DFT results

[r2SCAN ΔSCF] MgO (space group Fm-3m), Tc on Mg's site, charge -1, atom: Mg with 6 O at 1.98 to 2.11 Å, 4.2 Å from the defect (remark: such values missed their lab check, which had only other elements; the frozen core may make Mg's shifts 10 to 20% too large): binding-energy shift of the Mg 2p photoemission peak from its position in the defect-free material = -0.53 eV, initial-state term of ΔEB(Mg 2p) (defective minus perfect crystal) = -0.47 eV, screening contribution to the Mg 2p binding-energy shift with respect to the pristine crystal = -0.06 eV